* gas-phase dissociative ionization e⁻ + ZrCpMe → ZrMe + Cp⁺ + 2 e⁻: CCSD(T)//ωB97X-D3(BJ) (remark: not checked against measurements; a ground state's spin is unsure; spin-contaminated) thermochemical threshold energy at 0 K 13.01 eV
* gas-phase dissociative ionization e⁻ + ZnEt(OH) → ZnEt + OH⁺ + 2 e⁻: ωB97M-V//ωB97X-D3(BJ) (remark: not checked against measurements) thermochemical threshold energy at 0 K 17.29 eV
* the gas-phase dissociative electron attachment e⁻ + GeCl2(OiPr) → GeCl2⁻ + OiPr: ωB97M-V//ωB97X-D3(BJ) (remark: not checked against measurements) thermochemical threshold energy at 0 K 0.28 eV
* AsCl + F⁺ + 2e⁻ channel in the electron ionization of gas-phase AsFCl: CCSD(T)//ωB97X-D3(BJ) (remark: not checked against measurements) thermochemical threshold energy at 0 K 21.66 eV
* gas-phase dissociative electron attachment e⁻ + Mo(NtBu)2(NMe2) → Mo(NtBu)2⁻ + NMe2: ωB97M-V//ωB97X-D3(BJ) (remark: not checked against measurements) thermochemical threshold energy at 0 K 2.22 eV
* gas-phase dissociative ionization e⁻ + SiCl(NMe2)3 → Si(NMe2)3 + Cl⁺ + 2 e⁻: PBE0-D3(BJ)//ωB97X-D3(BJ) (remark: not checked against measurements) thermochemical threshold energy at 0 K 17.96 eV
* electron-impact fragmentation of FeH2(CO)2 gas into the anion FeH2(CO)⁻ and the cation CO⁺: CCSD(T)//ωB97X-D3(BJ) (remark: not checked against measurements; some of this molecule's thresholds have a large triples correction; spin-contaminated) thermochemical threshold energy at 0 K 13.63 eV
* gas-phase negative ion formation via e⁻ + CHClBr2 → CHClBr⁻ + Br: PBE0-D3(BJ)//ωB97X-D3(BJ) (remark: not checked against measurements) thermochemical threshold energy at 0 K 1.10 eV
* the gas-phase dissociative ionization e⁻ + CdI → Cd + I⁺ + 2 e⁻: ωB97M-V//ωB97X-D3(BJ) (remark: not checked against measurements) thermochemical threshold energy at 0 K 11.32 eV
* gas-phase dissociative ionization e⁻ + InMe2F → InMe2 + F⁺ + 2 e⁻: ωB97M-V//ωB97X-D3(BJ) (remark: not checked against measurements) thermochemical threshold energy at 0 K 22.66 eV
* the gas-phase dissociative electron attachment e⁻ + Hf(OtBu)4 → Hf(OtBu)3⁻ + OtBu: r2SCAN-D4//ωB97X-D3(BJ) (remark: not checked against measurements) thermochemical threshold energy at 0 K 4.74 eV
* the gas-phase dissociative ionization e⁻ + InMe2(NiPr2) → InMe(NiPr2)⁺ + CH3 + 2 e⁻: B2GP-PLYP-D3(BJ)//ωB97X-D3(BJ) (remark: not checked against measurements) thermochemical threshold energy at 0 K 8.13 eV